- Zr3FeAl3Si2 [P-62m]: PBEsol+DMFT largest lasting moment of a d shell in the paramagnet 0.309 μB, largest instantaneous moment of a d shell 1.731 μB, mass enhancement of the quasiparticles 1.119